Computed values

Task: estimate the HSE06+D3(BJ) result for C50H48N6O2 (space group P-1) (remark: doubtful: it includes the strain energy of another functional's geometry).
Answer: formation energy -0.03 eV per atom

Task: estimate the EAM (force field) result for gamma-titanium aluminide (space group P4/mmm) (+0.75% [110] uniaxial strain).
Answer: energy relative to the unstrained cell 0.098 meV/atom and uniaxial stress, positive in tension 0.240 GPa

Q: What does r2SCAN give for orthorhombic PdNi (space group Cmcm) (moments aligned ferromagnetically)?
A: The volume is 13.0 Å³ per atom.

Task: estimate the r2SCAN result for hexagonal Hg3S2Te (space group P63mc) (lattice parameters set to Cd3S2Te values).
Answer: mean distance to the nearest neighbour 2.594 Å and mean distance from the Hg site to its 4 nearest neighbours 2.651 Å

Task: estimate the PET-OMAD-S (machine-learned potential) result for tetragonal OsIn3 (space group P42/mnm).
Answer: formation energy 0.04 eV per atom

Q: What does BEEF-vdW give for tetragonal RbCl2 (space group I4/mmm) ((110) biaxial strain, ε∥ = +3%, ε⊥ = 0) (remark: doubtful)?
A: The hole mass (harmonic mean over directions) is 2.377 m_e.

Q: What does r2SCAN give for tetragonal Li3CrO8 (space group I-42m)?
A: The formation energy is -1.24 eV per atom.

Q: What does PET-OMat-S (machine-learned potential) give for orthorhombic Sr2Bi2S7 (space group Imma) (under 2 GPa pressure)?
A: The volume is 25.9 Å³ per atom.

Task: estimate the AM05 result for rhombohedral MgZnSeTe (space group R3m).
Answer: elastic constant C13 30.53 GPa, elastic constant C33 84.58 GPa, elastic constant C44 13.38 GPa, Poisson's ratio (Hill average) 0.339, longitudinal speed of sound in a polycrystal 3.926 km/s and transverse speed of sound in a polycrystal 1.938 km/s

Task: estimate the PBEsol result for Y3Lu3Zn2N2 (space group R-3m).
Answer: density of states within about 0.4 eV of the Fermi level 0.752 states/eV per atom

Task: estimate the PBEsol result for Ga4AlInN6 (space group R3).
Answer: volume 11.8 Å³ per atom

Q: What does PBEsol give for monoclinic La3Au2Ga2 (space group C2/m)?
A: The density of states within about 0.2 eV of the Fermi level is 0.862 states/eV per atom.

Task: estimate the SevenNet-0 (machine-learned potential) result for hexagonal La2LuScO6 (space group P-6m2).
Answer: shear modulus (Hill average) 36.06 GPa, Young's modulus (Hill average) 97.70 GPa, elastic constant C11 145.9 GPa, elastic constant C12 95.82 GPa, elastic constant C13 57.24 GPa and elastic constant C33 327.3 GPa

Q: What does PBEsol give for Cd4TaNbO9 (space group P3c1)?
A: The hole mass (harmonic mean over directions) is 1.878 m_e.

Q: What does HSE06 give for scheelite-type strontium tungstate (+3% [110] uniaxial strain)?
A: The calculated smallest direct gap is 6.030 eV, the energy relative to the unstrained cell is 3.398 meV/atom and the uniaxial stress, positive in tension is 2.426 GPa.

Q: What does PET-MAD-S 1.6 (machine-learned potential) give for monoclinic BaSrAl2F10 (space group C2) (remark: without LO-TO splitting)?
A: The highest zone-center phonon frequency is 711 cm⁻¹.